First-principles data

With r2SCAN, we obtain for Sn3 Sr1 (No. 99) a DOS(E_F) of 0.25 per eV per atom.
With r2SCAN, we obtain for Ga3 Ta1 (No. 44) a DOS(E_F) of 0.40 per eV per atom.